DFT results

Compound	Space group	Functional	Result
GeVTe3	R-3	r²SCAN+rVV10	E_exfol 20.0 meV Å⁻²; exfoliation energy 83 meV/atom; single-layer ionisation potential 5.25 eV
rhombohedral Sn5Te6	R-3m	r²SCAN+rVV10	E_exfol 21.3 meV Å⁻²; exfoliation energy 32 meV/atom; monolayer DOS at E_F 0.36 per eV per atom; monolayer work function 5.03 eV; layer thickness between outermost atomic planes 18.52 Å
monoclinic TaNi2Se2S	P21/m	r²SCAN+rVV10	E_exfol 22.9 meV Å⁻²; exfoliation energy 69 meV/atom; monolayer DOS at E_F 0.55 per eV per atom; monolayer work function 5.20 eV; layer thickness between outermost atomic planes 3.52 Å
Ca2BN	C2/m	r²SCAN+rVV10	E_exfol 79.2 meV Å⁻²; exfoliation energy 243 meV/atom; monolayer DOS at E_F 0.54 per eV per atom; monolayer work function 3.60 eV; layer thickness between outermost atomic planes 3.47 Å
rhombohedral SrCa3Br8	R-3m	r²SCAN+rVV10	E_exfol 9.9 meV Å⁻²; exfoliation energy 53 meV/atom; single-layer ionisation potential 7.98 eV; electron affinity of the monolayer 2.40 eV
orthorhombic InAsS3	Cmc21	r²SCAN+rVV10	E_exfol 16.3 meV Å⁻²; exfoliation energy 38 meV/atom; E_exf (lower-energy stacking) 17.3 meV Å⁻²; single-layer ionisation potential 6.02 eV
trigonal AlSiSe3	P-31m	r²SCAN+rVV10	E_exfol 16.1 meV Å⁻²; exfoliation energy 55 meV/atom; E_exf (lower-energy stacking) 17.3 meV Å⁻²; single-layer ionisation potential 6.24 eV
rhombohedral La3P2	R-3m	r²SCAN+rVV10	E_exfol 76.1 meV Å⁻²; exfoliation energy 236 meV/atom; monolayer DOS at E_F 1.07 per eV per atom; monolayer work function 3.49 eV; layer thickness between outermost atomic planes 6.68 Å
Ba3Rh	Cmcm	r²SCAN+rVV10	E_exfol 44.5 meV Å⁻²; exfoliation energy 256 meV/atom; monolayer DOS at E_F 1.01 per eV per atom; monolayer work function 2.57 eV; layer thickness between outermost atomic planes 4.28 Å
monoclinic FePd2Se6	C2/m	r²SCAN+rVV10	E_exfol 21.8 meV Å⁻²; exfoliation energy 83 meV/atom; E_exf (lower-energy stacking) 27.6 meV Å⁻²; single-layer ionisation potential 5.52 eV
tetragonal SrEuH2I2	P4mm	r²SCAN+rVV10	E_exfol 16.4 meV Å⁻²; exfoliation energy 49 meV/atom; electrostatic potential step across the monolayer 0.05 eV
SrMgSbBr	R-3m	r²SCAN+rVV10	E_exfol 13.7 meV Å⁻²; exfoliation energy 33 meV/atom; single-layer ionisation potential 5.11 eV
orthorhombic ScSeBr	Pmmn	r²SCAN+rVV10	E_exfol 14.5 meV Å⁻²; exfoliation energy 49 meV/atom; single-layer ionisation potential 6.41 eV; electron affinity of the monolayer 4.52 eV
orthorhombic HfSe5	Cmcm	r²SCAN+rVV10	E_exfol 16.9 meV Å⁻²; exfoliation energy 64 meV/atom; monolayer work function 5.12 eV; layer thickness between outermost atomic planes 5.16 Å; d_interlayer (bulk) 6.87 Å
rhombohedral K8PuO6	R-3	r²SCAN+rVV10	E_exfol 28.4 meV Å⁻²; exfoliation energy 69 meV/atom; monolayer work function 2.53 eV; single-layer total magnetization 4 μB per formula unit
rhombohedral Ba2SeBr2	R-3m	r²SCAN+rVV10	E_exfol 9.5 meV Å⁻²; exfoliation energy 38 meV/atom; E_exf (lower-energy stacking) 13.4 meV Å⁻²; single-layer ionisation potential 6.90 eV